Simulation summary

Calculations on Cs2Mn3Te4 (Ibam, no. 72) with r2SCAN yield a largest local moment of 4.35 Bohr magnetons, a magnetization of 0.00 T and a magnetic energy difference ΔE = E_other − E_FM (lowest-energy other order) of -189 meV per magnetic atom.
Calculations on MnCrO4 (P2/c, no. 13) with r²SCAN+U yield a largest local moment of 2.75 Bohr magnetons, a magnetization of 0.94 T, a Fermi-level spin polarization magnitude of 100 % and a magnetic energy difference ΔE = E_other − E_FM (lowest-energy other order) of 24 meV per magnetic atom. Measurements on Mn0.5Cr0.5O2 (alloy, orthorhombically distorted rutile, CaCl2 type, Pnnm) find a saturation moment per atom of 0.107 μB.
With PBE+U, we obtain for Na2CuFeO4 (C2/m) (remark: the magnetic order is undecided) a largest local moment of 3.91 Bohr magnetons, a magnetization of 0.00 T and a magnetic energy difference ΔE = E_other − E_FM (lowest-energy other order) of -17 meV per magnetic atom.
With r²SCAN+U, we obtain for WIBr2 (Cc, no. 9) a largest local moment of 2.09 Bohr magnetons, a magnetization of 0.00 T and a magnetic energy difference ΔE = E_other − E_FM (lowest-energy other order) of -40 meV per magnetic atom.
With r2SCAN, we obtain for MnIr2 (P4/mmm) a largest local moment of 3.45 Bohr magnetons, a magnetization of 0.00 T, a Fermi-level spin polarization magnitude of 0.0 % and a magnetic energy difference ΔE = E_other − E_FM (lowest-energy other order) of -360 meV per magnetic atom.
Calculations on MnB (Pnma, no. 62) with PBE yield a largest local moment of 1.81 Bohr magnetons, a magnetization of 1.25 T, a Fermi-level spin polarization magnitude of 18 % and a magnetic energy difference ΔE = E_other − E_FM (lowest-energy other order) of 47 meV per magnetic atom. In experiments on MnB (FeB type, Pnma), the saturation moment per atom is 0.915 μB.
Calculations on MgRhF6 (R-3, no. 148) with r2SCAN yield a largest local moment of 0.58 Bohr magnetons, a magnetization of 0.12 T and a magnetic energy difference ΔE = E_other − E_FM (lowest-energy other order) of 0.0 meV per magnetic atom.
Calculations on Li2MnSiO4 (I-42m) with r2SCAN yield a largest local moment of 4.02 Bohr magnetons, a magnetization of 0.00 T and a magnetic energy difference ΔE = E_other − E_FM (lowest-energy other order) of -8 meV per magnetic atom.
Calculations on CdFeIn2Cl4 (I-4) with r²SCAN+rVV10 yield a largest local moment of 3.34 Bohr magnetons, a magnetization of 0.12 T and a magnetic energy difference ΔE = E_other − E_FM (lowest-energy other order) of 0.0 meV per magnetic atom.
With r2SCAN, we obtain for Ir2MnAl (I4/mmm, no. 139) a largest local moment of 3.61 Bohr magnetons, a magnetization of 0.86 T, a Fermi-level spin polarization magnitude of 89 % and a magnetic energy difference ΔE = E_other − E_FM (lowest-energy other order) of 6 meV per magnetic atom.
With HSE06, we obtain for SrOs2O6 (P-31m) a largest local moment of 1.35 Bohr magnetons and a magnetization of 0.00 T.
Calculations on RbBaGdH6 (Imm2, no. 44) with r2SCAN yield a largest local moment of 6.85 Bohr magnetons, a magnetization of 0.00 T and a magnetic energy difference ΔE = E_other − E_FM (lowest-energy other order) of -1 meV per magnetic atom.
Calculations on Co2Al3 (P-3m1, no. 164) with r2SCAN yield a largest local moment of 0.54 Bohr magnetons, a magnetization of 0.18 T, a Fermi-level spin polarization magnitude of 35 % and a magnetic energy difference ΔE = E_other − E_FM (lowest-energy other order) of 3 meV per magnetic atom.
Calculations on cubic SrMoO3 (Pm-3m) with r2SCAN yield a largest local moment of 0.78 Bohr magnetons, a magnetization of 0.00 T, a Fermi-level spin polarization magnitude of 0.0 % and a magnetic energy difference ΔE = E_other − E_FM (lowest-energy other order) of -95 meV per magnetic atom.
With r²SCAN+U, we obtain for SrSmFeO4 (I4mm, no. 107) (remark: 4f moments left out) a largest local moment of 3.85 Bohr magnetons, a magnetization of 0.00 T and a magnetic energy difference ΔE = E_other − E_FM (lowest-energy other order) of -242 meV per magnetic atom.
Calculations on Sr4Fe3MoO12 (P4/mmm) with r²SCAN+U yield a largest local moment of 3.98 Bohr magnetons, a magnetization of 0.19 T and a magnetic energy difference ΔE = E_other − E_FM (lowest-energy other order) of -43 meV per magnetic atom.